Calculated properties

crystal, case, functional, remark, isotropic ²⁷Al hyperfine coupling a [MHz], axial ²⁷Al hyperfine coupling b (A∥ = a + 2b) [MHz]
sapphire (Al2O3), "C–Cl complex (C_Al–Cl_O), charge +1, spin 1/2, about C1 symmetry, nucleus: Al with 6 O at 1.85 to 2.17 Å, 2.8 Å from the atom with the most spin", DD-PBE0 on HSE06 geometries, the isotropic part lacks core polarization, 11.1, 1.20
2H-AlN, "C–Ca complex (C_N–Ca_Al), charge +1, spin 1/2, about Cs symmetry, nucleus: Al with 4 N at 1.85 to 1.91 Å, 1.91 Å from the atom with the most spin, mean of 2 alike", HSE06, this charge is never the stable one; the isotropic part lacks core polarization, -28.1, 0.94